DFT results

Q: What does DFT (r2SCAN) give for the F-O complex (off-center substitutional F at the Rh site, interstitial O) in Rh (Fm3̄m) (supercell: 108 sites, separation: 2.81 Å, shared host neighbors: none, Rh neighbors: 3 for F, 4 for O)?
A: The d_min(O-Rh) is 1.91 Å.